Simulation summary

ZnMoO4, B substituting for Zn in a sheet, 1 in 6 | r2SCAN meta-GGA | total spin moment m_s of the cell 1 μ_B | largest atomic spin magnetic moment 0.438 μ_B
Hf3TiO8 (hafnium titanium oxide) (space group P-43m), substitutional nitrogen on the oxygen site (N_O) (3-fold site), 1 of 16 replaced | r2SCAN meta-GGA | total spin moment m_s of the cell 0.999 μ_B | largest atomic spin magnetic moment 0.534 μ_B
Cs2GeF2Cl4 (space group I4/mmm), substitutional aluminum on the germanium site (Al_Ge), 1 of 4 replaced | r2SCAN meta-GGA (remark: doubtful) | total spin moment m_s of the cell 0.500 μ_B | largest atomic spin magnetic moment 0.059 μ_B
Ga5Al3P5As3 (space group P1), neutral Ga vacancy (site 3 of 5), 32-atom cell | r2SCAN+D4 (remark: doubtful: the moment doesn't fit the electron count, so bands are partly filled on this k-mesh) | total spin moment m_s of the cell 0.565 μ_B | largest atomic spin magnetic moment 0.090 μ_B
1T-PtS2, substitutional ruthenium on the platinum site (Ru_Pt), 1 of 9 replaced | HLE17 (remark: doubtful: the moment doesn't fit the electron count, so bands are partly filled on this k-mesh) | total spin moment m_s of the cell 1.202 μ_B | largest atomic spin magnetic moment 0.875 μ_B
ScBi3O6 (scandium bismuth oxide) (space group P2_1/c), substitutional hafnium on the bismuth site (Hf_Bi) (6-fold site), 1 of 12 replaced | GAM | total spin moment m_s of the cell 1 μ_B | largest atomic spin magnetic moment 0.379 μ_B
Pb3Hf2SnO9 (lead hafnium tin oxide) (space group P3m1), neutral hafnium vacancy (V_Hf) (site 1 of 2), supercell size: 30 atoms | r2SCAN meta-GGA (remark: doubtful: the moment doesn't fit the electron count, so bands are partly filled on this k-mesh) | total spin moment m_s of the cell 3.125 μ_B | largest atomic spin magnetic moment 0.977 μ_B
Zr4Co7Ge6 (zirconium cobalt germanide) (space group Im-3m), neutral cobalt on the zirconium site (Co_Zr), supercell size: 34 atoms | r2SCAN meta-GGA (remark: doubtful) | total spin moment m_s of the cell 12.94 μ_B
Ta2CrS6 (tantalum chromium sulfide) (space group C2/m), neutral tantalum vacancy (V_Ta), supercell size: 36 atoms | rVV10 | total spin moment m_s of the cell 10.94 μ_B | largest atomic spin magnetic moment 2.529 μ_B
CaCu2O4 (calcium copper oxide) (space group Pmna), substitutional cadmium on the copper site (Cd_Cu), 1 of 8 replaced | DFT (PBEsol) | total spin moment m_s of the cell 1 μ_B | largest atomic spin magnetic moment 0.191 μ_B
Sc4CSe3 (space group Cmmm), substitutional vanadium on the scandium site (12-fold site), 1 of 16 replaced | HSE06 hybrid DFT | total spin moment m_s of the cell 1.543 μ_B | largest atomic spin magnetic moment 2.129 μ_B
Cs3Bi2Br9 (space group P-3m1), S substituting for Br (next to 2 Bi), 1 in 18 | DFT (PBEsol) | total spin moment m_s of the cell 1.001 μ_B | largest atomic spin magnetic moment 0.163 μ_B
HfSn2S3Se3 (space group P3m1), substitutional antimony on the sulfur site (Sb_S) (site 2 of 3), 1 of 12 replaced | rev-vdW-DF2 (remark: doubtful) | total spin moment m_s of the cell 0.334 μ_B | largest atomic spin magnetic moment 0.061 μ_B
RbSbS2 (space group P-1), N substituting for S (site 4 of 4), 1 in 16 | r2SCAN+D3(BJ)-ATM | total spin moment m_s of the cell 1 μ_B | largest atomic spin magnetic moment 0.370 μ_B
ZnSiO3 (space group Ibam), substitutional arsenic on the silicon site (As_Si), 1 of 8 replaced | r2SCAN meta-GGA | total spin moment m_s of the cell 1 μ_B | largest atomic spin magnetic moment 0.208 μ_B
MgZn5S3Se3 (space group Cm), substitutional phosphorus on the sulfur site (P_S) (next to 2 Mg and 2 Zn), 11.1% P doping | TASK | total spin moment m_s of the cell 1 μ_B | largest atomic spin magnetic moment 0.267 μ_B
MnBi2S4 (manganese bismuth sulfide) (space group C2/m), neutral sulfur on the manganese site (S_Mn) (site 1 of 2), supercell size: 28 atoms | DFT-LDA (remark: not the ground state) | total spin moment m_s of the cell 13 μ_B | largest atomic spin magnetic moment 4.312 μ_B
BaWO4 (barium tungsten oxide) (space group C2/c), substitutional zinc on the tungsten site (Zn_W), 1 of 4 replaced | BLYP | total spin moment m_s of the cell 4 μ_B | largest atomic spin magnetic moment 0.861 μ_B
Mg4HfSnO8 (magnesium hafnium tin oxide) (space group F-43m), neutral magnesium vacancy (V_Mg), supercell size: 28 atoms | PBEsol+SOC | total spin moment m_s of the cell 1.999 μ_B | largest atomic spin magnetic moment 0.369 μ_B | maximum absolute m_orb over all atomic sites 0.004 μ_B
Al2PAs (space group Pca21), neutral P vacancy, 32-atom cell | r2SCAN meta-GGA | total spin moment m_s of the cell 1 μ_B | largest atomic spin magnetic moment 0.128 μ_B
In6PAs4Sb (space group P3m1), neutral indium vacancy (V_In) (site 5 of 6), supercell size: 36 atoms | DFT (PBEsol) (remark: doubtful: the moment doesn't fit the electron count, so bands are partly filled on this k-mesh) | total spin moment m_s of the cell 0.554 μ_B | largest atomic spin magnetic moment 0.088 μ_B
wurtzite GaN (space group P6_3mc), substitutional rhodium on the gallium site (Rh_Ga), 1 of 18 replaced | DFT-LDA | total spin moment m_s of the cell 2 μ_B | largest atomic spin magnetic moment 1.107 μ_B
stannite Cu2CdSnS4 (space group I-42m), substitutional platinum on the cadmium site (Pt_Cd), 1 of 4 replaced | HSE06 hybrid DFT (remark: doubtful) | total spin moment m_s of the cell 2 μ_B
PdPbF6 (palladium lead fluoride) (space group R-3), substitutional oxygen on the fluorine site (O_F), 1 of 24 replaced | DFT (PBEsol) | total spin moment m_s of the cell 1 μ_B | largest atomic spin magnetic moment 0.521 μ_B